1. methylated amorphous SiO₂ with 2.8 Si-CH₃/nm² and 1.4 OH/nm² (model of SiOCH), reaction [C4H12NSi]* + Ru(PhEt)(Et-chd) → [C4H12NSi]Ru(PhEt)* + Et-chd (Ru(PhEt)(Et-chd) = (1-ethyl-1,4-cyclohexadiene)(ethylbenzene)ruthenium) at a full inhibitor layer of bis(dimethylamino)dimethylsilane (bound by SiMe2(NMe2)2 + H* → SiC4H12N* + C2H7N; 0.7 per nm²), 1.45 nm² cell: ωB97M-V//r2SCAN+rVV10 (remark: not checked against measurements; from a constrained structure, not a true saddle; one patch of a glass that a learned potential made; the slab may have a lower form) apparent activation energy relative to the separated reactants 1.93 eV, activation barrier relative to the adsorbed state 2.76 eV
2. amorphous Si₃N₄ surface with 4.3 NH₂ nm⁻² and 4.3 NH nm⁻², reaction N-H* + Hf(NMe2)4 → N-Hf(NMe2)3* + HNMe2 (Hf(NMe2)4 = tetrakis(dimethylamido)hafnium) at a full inhibitor layer of methanesulfonic acid (bound by MeSO3H + NH2* → CH3SO3* + NH3; 3.4 per nm²), less one molecule per cell,, 1.16 nm² cell: ωB97M-V//r2SCAN+rVV10 (remark: not checked against measurements; its edge-sharing tetrahedra may be unusually reactive; one patch of a glass that a learned potential made; the slab has a lower form) apparent activation energy relative to the separated reactants 0.15 eV, activation barrier relative to the adsorbed state 1.30 eV, TS energy on the inhibited surface relative to that on the uninhibited surface, each at its best site 1.14 eV, ΔE_rxn (separated reactants → adsorbed products) -0.26 eV, ΔE_rxn (separated reactants → separated products) -0.67 eV